| compound | system | functional | remark | log10 of the uptake rate ratio, TiN(100) versus Si$_{3}$N$_{4}$, 150 °C | log10 of the uptake rate ratio, TiN(100) versus Si$_{3}$N$_{4}$, 250 °C |
|---|---|---|---|---|---|
| bare TiN(100) compared with a-Si$_{3}$N$_{4}$ terminated by 4.3 NH$_{2}$ and 4.3 NH groups per nm² | initial uptake of RuO4 after the inhibitor butanethiol (100 Pa; a full layer wherever it stays), p$_{precursor}$ = 10 Pa | transition-state theory on rev-vdW-DF2//r2SCAN+rVV10 (no better than guessing on published processes) | this method missed its lab check on sticking probabilities; first steps on ideal surfaces, not a film's selectivity; one patch of a glass that a learned potential made; the slab has a lower form; this approach missed its lab check on selectivity; uptake on TiN(100) is rough | -5.4 | -3.7 |